{"formula": "FeInGa2", "sg": "P21/c", "case": "temperature: 300, bands: hse06, carriers: holes, doping: 19", "xc": "strained cells' levels (r2SCAN, without spin-orbit coupling)", "deformation potential E_def of the valence band [eV]": 0.7}
{"formula": "MgHg3As16", "sg": "P1", "case": "temperature: 600, bands: hse06, carriers: holes, doping: 19", "xc": "strained cells' levels (r2SCAN, without spin-orbit coupling)", "deformation potential E_def of the valence band [eV]": 2.5}
{"formula": "BaLaThCu3Bi4", "sg": "Cc", "case": "temperature: 300, bands: hse06, carriers: holes, doping: 19", "xc": "strained cells' levels (r2SCAN, without spin-orbit coupling)", "deformation potential E_def of the valence band [eV]": 1.0}
{"formula": "CdGe6Te7", "sg": "R3", "case": "temperature: 600, bands: hse06, carriers: holes, doping: 19", "xc": "strained cells' levels (r2SCAN, without spin-orbit coupling)", "deformation potential E_def of the valence band [eV]": 2.4}
{"formula": "half-Heusler TaFeSb", "case": "temperature: 900, bands: hse06, carriers: holes, doping: 19", "xc": "strained cells' levels (r2SCAN, without spin-orbit coupling)", "deformation potential E_def of the valence band [eV]": 1.5}
{"formula": "Ge2SeS", "sg": "Pmc21", "case": "temperature: 600, bands: hse06, carriers: holes, doping: 19", "xc": "strained cells' levels (r2SCAN, without spin-orbit coupling)", "deformation potential E_def of the valence band [eV]": 2.8}
{"formula": "La3BiO7", "sg": "Cmcm", "xc": "strained cells' levels (r2SCAN, without spin-orbit coupling)", "deformation potential E_def of the valence band [eV]": 2.0}
{"formula": "Au2InGaTe4", "sg": "Pccm", "xc": "strained cells' levels (r2SCAN, without spin-orbit coupling)", "deformation potential E_def of the valence band [eV]": 2.1}
{"formula": "stannite Cu2HgSiTe4", "sg": "I-42m", "case": "temperature: 300, bands: hse06, carriers: holes, doping: 19", "xc": "strained cells' levels (r2SCAN, without spin-orbit coupling)", "deformation potential E_def of the valence band [eV]": 2.5}
{"formula": "ZrIBr", "sg": "R3m", "case": "temperature: 900, bands: hse06, carriers: holes, doping: 19", "xc": "strained cells' levels (r2SCAN, without spin-orbit coupling)", "deformation potential E_def of the valence band [eV]": 0.6}
{"formula": "NaCdSb", "sg": "Pnma", "case": "temperature: 900, bands: hse06, carriers: holes, doping: 19", "xc": "strained cells' levels (r2SCAN, without spin-orbit coupling)", "deformation potential E_def of the valence band [eV]": 1.3}
{"formula": "GaTe", "sg": "P-3m1", "case": "temperature: 600, bands: hse06, carriers: holes, doping: 19", "xc": "strained cells' levels (r2SCAN, without spin-orbit coupling)", "deformation potential E_def of the valence band [eV]": 2.8}
{"formula": "CdBr", "sg": "P63/mmc", "case": "temperature: 600, bands: hse06, carriers: holes, doping: 19", "xc": "strained cells' levels (r2SCAN, without spin-orbit coupling)", "deformation potential E_def of the valence band [eV]": 1.2}
{"formula": "HgZnSeS", "sg": "R3m", "xc": "strained cells' levels (r2SCAN, without spin-orbit coupling)", "deformation potential E_def of the valence band [eV]": 2.9}
{"formula": "Y3Au3Sb4", "sg": "I-43d", "case": "temperature: 600, bands: hse06, carriers: holes, doping: 19", "xc": "strained cells' levels (r2SCAN, without spin-orbit coupling)", "deformation potential E_def of the valence band [eV]": 0.9}
{"formula": "SnGeTe2", "sg": "Cc", "xc": "strained cells' levels (r2SCAN, without spin-orbit coupling)", "deformation potential E_def of the valence band [eV]": 3.2}
{"formula": "SrZn2Sb2", "sg": "Pnma", "case": "temperature: 300, bands: hse06, carriers: holes, doping: 19", "xc": "strained cells' levels (r2SCAN, without spin-orbit coupling)", "deformation potential E_def of the valence band [eV]": 2.5}
{"formula": "YBiO4", "sg": "P2/c", "xc": "strained cells' levels (r2SCAN, without spin-orbit coupling)", "deformation potential E_def of the valence band [eV]": 1.5}
{"formula": "VCoSi", "sg": "F-43m", "case": "temperature: 300, bands: hse06, carriers: holes, doping: 19", "xc": "strained cells' levels (r2SCAN, without spin-orbit coupling)", "deformation potential E_def of the valence band [eV]": 1.8}
{"formula": "Pb4Te3S", "sg": "R-3m", "case": "temperature: 600, bands: hse06, carriers: holes, doping: 19", "xc": "strained cells' levels (r2SCAN, without spin-orbit coupling)", "deformation potential E_def of the valence band [eV]": 3.6}
{"formula": "In4Te2S", "sg": "Pnnm", "case": "temperature: 600, bands: hse06, carriers: holes, doping: 19", "xc": "strained cells' levels (r2SCAN, without spin-orbit coupling)", "deformation potential E_def of the valence band [eV]": 2.5}
{"formula": "Y2Sc2Te2Se3S2", "sg": "P-1", "case": "temperature: 600, bands: hse06, carriers: holes, doping: 19", "xc": "strained cells' levels (r2SCAN, without spin-orbit coupling)", "deformation potential E_def of the valence band [eV]": 6.8}
{"formula": "TiPtSi", "sg": "F-43m", "case": "temperature: 900, bands: hse06, carriers: holes, doping: 19", "xc": "strained cells' levels (r2SCAN, without spin-orbit coupling)", "deformation potential E_def of the valence band [eV]": 1.5}
{"formula": "GaP", "sg": "P42/mnm", "case": "temperature: 300, bands: hse06, carriers: holes, doping: 19", "xc": "strained cells' levels (r2SCAN, without spin-orbit coupling)", "deformation potential E_def of the valence band [eV]": 2.2}
{"formula": "KBa3Ce3PaAs8", "sg": "R-3m", "case": "temperature: 600, bands: hse06, carriers: holes, doping: 19", "xc": "strained cells' levels (r2SCAN, without spin-orbit coupling)", "deformation potential E_def of the valence band [eV]": 1.7}
{"formula": "CdAs", "sg": "Pbca", "case": "temperature: 300, bands: hse06, carriers: holes, doping: 19", "xc": "strained cells' levels (r2SCAN, without spin-orbit coupling)", "deformation potential E_def of the valence band [eV]": 1.5}
{"formula": "NaYSnTe3", "sg": "C2/m", "case": "temperature: 600, bands: hse06, carriers: holes, doping: 19", "xc": "strained cells' levels (r2SCAN, without spin-orbit coupling)", "deformation potential E_def of the valence band [eV]": 3.5}
{"formula": "Ba3AlN3", "sg": "P21/c", "case": "temperature: 900, bands: hse06, carriers: holes, doping: 19", "xc": "strained cells' levels (r2SCAN, without spin-orbit coupling)", "deformation potential E_def of the valence band [eV]": 1.8}
{"formula": "HgCd2Te3", "sg": "Cmc21", "case": "temperature: 600, bands: hse06, carriers: holes, doping: 19", "xc": "strained cells' levels (r2SCAN, without spin-orbit coupling)", "deformation potential E_def of the valence band [eV]": 2.4}
{"formula": "ZnPbP8", "sg": "P4/nmm", "case": "temperature: 600, bands: hse06, carriers: holes, doping: 19", "xc": "strained cells' levels (r2SCAN, without spin-orbit coupling)", "deformation potential E_def of the valence band [eV]": 1.4}
{"formula": "Sn3As4", "sg": "P-43m", "case": "temperature: 900, bands: hse06, carriers: holes, doping: 19", "xc": "strained cells' levels (r2SCAN, without spin-orbit coupling)", "deformation potential E_def of the valence band [eV]": 1.4}
{"formula": "ThCoBi", "sg": "F-43m", "case": "temperature: 900, bands: hse06, carriers: holes, doping: 19", "xc": "strained cells' levels (r2SCAN, without spin-orbit coupling)", "deformation potential E_def of the valence band [eV]": 1.4}